Calculated properties

Q: What does r2SCAN meta-GGA give for tetragonal Ag2AuVTe4 (space group P-42m, tetragonal)?
A: The cell volume per atom is 32 Å^3/atom.